Computed values

[r2SCAN+D3(BJ)] NBrCl (P-1, no. 2): formation energy = -0.18 eV atom⁻¹
[DFT-r2SCAN] Mg2Cd3Se2S3 (Cm): average electron effective mass = 0.19 m0